| Crystal | Space group | Method | Result | measured |
|---|---|---|---|---|
| tritin tetroxide | P21/c, no. 14 | r²SCAN+rVV10 | calculated density 6.18 g/cm3; signed distance to the hull of all other phases (positive above) 25 meV/atom; atomisation energy per atom 4.76 eV atom⁻¹ | - |
| Ti2Pd9Sb | P4/mmm | r²SCAN | calculated density 10.66 g/cm3; signed distance to the hull of all other phases (positive above) 22 meV/atom; atomisation energy per atom 4.63 eV atom⁻¹; density of states at the Fermi level 0.40 per eV per atom | - |
| Hf14ZrMoO32 | P1 | r²SCAN | calculated density 9.62 g/cm3; signed distance to the hull of all other phases (positive above) 15 meV/atom; atomisation energy per atom 7.66 eV atom⁻¹ | - |
| BaPt | R-3m | r²SCAN+rVV10 | calculated density 7.42 g/cm3; signed distance to the hull of all other phases (positive above) 154 meV/atom; atomisation energy per atom 4.87 eV atom⁻¹; density of states at the Fermi level 0.70 per eV per atom | - |
| PbZrO3 | Pbam | BEEF-vdW | calculated density 7.77 g/cm3; signed distance to the hull of all other phases (positive above) 4 meV/atom | density = 8.3 g/cm³ |
| ScNi27Si26 | Pm-3m, no. 221 | r²SCAN | calculated density 6.53 g/cm3; signed distance to the hull of all other phases (positive above) 246 meV/atom; atomisation energy per atom 4.91 eV atom⁻¹; density of states at the Fermi level 0.25 per eV per atom | - |
| Pd4Au3 | Immm, no. 71 | revTPSS | calculated density 15.51 g/cm3; density of states at the Fermi level 0.99 per eV per atom | - |
| Cu16Zn8Sn7ReS32 | I-4, no. 82 | r²SCAN | calculated density 4.73 g/cm3; signed distance to the hull of all other phases (positive above) 32 meV/atom; atomisation energy per atom 3.66 eV atom⁻¹ | - |
| Ca2PO3N | Pnma, no. 62 | r²SCAN | calculated density 3.34 g/cm3; signed distance to the hull of all other phases (positive above) -12 meV/atom; atomisation energy per atom 5.62 eV atom⁻¹ | - |
| SrGa2B2O7 | Cmcm | r²SCAN | calculated density 4.28 g/cm3; signed distance to the hull of all other phases (positive above) 2 meV/atom; atomisation energy per atom 5.85 eV atom⁻¹ | - |
| ErIrP | I41md, no. 109 | r²SCAN | calculated density 11.87 g/cm3; signed distance to the hull of all other phases (positive above) 7 meV/atom; density of states at the Fermi level 0.41 per eV per atom | - |
| U2AlC2 | I4/mmm | r²SCAN+rVV10 | calculated density 10.96 g/cm3; signed distance to the hull of all other phases (positive above) 51 meV/atom; atomisation energy per atom 6.48 eV atom⁻¹; density of states at the Fermi level 0.50 per eV per atom | - |
| BaMn2Ge2 | I4/mmm, no. 139 | r²SCAN | calculated density 5.94 g/cm3; signed distance to the hull of all other phases (positive above) -67 meV/atom; atomisation energy per atom 3.74 eV atom⁻¹; density of states at the Fermi level 0.17 per eV per atom | - |
| YNi4In6 | P-6m2 | r²SCAN | calculated density 8.33 g/cm3; signed distance to the hull of all other phases (positive above) 102 meV/atom; atomisation energy per atom 3.60 eV atom⁻¹; density of states at the Fermi level 0.53 per eV per atom | - |
| Y27SiB53 | P-6m2, no. 187 | r²SCAN | calculated density 5.02 g/cm3; signed distance to the hull of all other phases (positive above) 12 meV/atom; atomisation energy per atom 6.11 eV atom⁻¹; density of states at the Fermi level 0.29 per eV per atom | - |
| Ba12Ga3O5 | Ia-3d | HSE06+D3 | calculated density 4.99 g/cm3; signed distance to the hull of all other phases (positive above) 113 meV/atom | - |
| strontium oxide | Pm-3m, no. 221 | r²SCAN+rVV10 | calculated density 5.84 g/cm3; signed distance to the hull of all other phases (positive above) 358 meV/atom; atomisation energy per atom 5.08 eV atom⁻¹ | SrO (Fm-3m): density = 5.04 g/cm³, cohesive energy = 1002 kJ/mol, or 5.193 eV per atom (heats of formation) |
| Hf2NiAl3 | P63/mmc, no. 194 | r²SCAN | calculated density 8.54 g/cm3; signed distance to the hull of all other phases (positive above) 18 meV/atom; atomisation energy per atom 5.27 eV atom⁻¹; density of states at the Fermi level 0.67 per eV per atom | - |
| La2GeSe | P4/mmm, no. 123 | r²SCAN+rVV10 | calculated density 6.09 g/cm3; signed distance to the hull of all other phases (positive above) -4 meV/atom; atomisation energy per atom 5.50 eV atom⁻¹; density of states at the Fermi level 0.23 per eV per atom | - |
| V2SiO4 | Pnma, no. 62 | r²SCAN | calculated density 4.22 g/cm3; signed distance to the hull of all other phases (positive above) 52 meV/atom; atomisation energy per atom 6.19 eV atom⁻¹ | - |
| Rh2AuSn4 | R-3m | r²SCAN | calculated density 9.93 g/cm3; signed distance to the hull of all other phases (positive above) 8 meV/atom; atomisation energy per atom 4.27 eV atom⁻¹; density of states at the Fermi level 0.38 per eV per atom | - |
| SrTiSi2O7 | Cmcm, no. 63 | r²SCAN | calculated density 3.68 g/cm3; signed distance to the hull of all other phases (positive above) 13 meV/atom; atomisation energy per atom 6.46 eV atom⁻¹ | - |
| Sc3CuGa2 | P-3m1, no. 164 | r²SCAN | calculated density 5.15 g/cm3; signed distance to the hull of all other phases (positive above) 32 meV/atom; atomisation energy per atom 4.15 eV atom⁻¹; density of states at the Fermi level 0.56 per eV per atom | - |
| TaPdPt2 | Pmmn, no. 59 | r²SCAN | calculated density 18.22 g/cm3; signed distance to the hull of all other phases (positive above) -34 meV/atom; atomisation energy per atom 6.58 eV atom⁻¹; density of states at the Fermi level 0.41 per eV per atom | - |